{"compound": "FePt2Mn6", "space_group": "C2/m", "system": "on the lattice of FePt2Ni6", "method": "GGA-PBEsol", "remark": "doubtful", "density of states within about 0.2 eV of the Fermi level [states/eV per atom]": 1.088, "spin polarisation near the Fermi level [%]": -12.12, "largest spin moment on one atom [μB]": 1.631}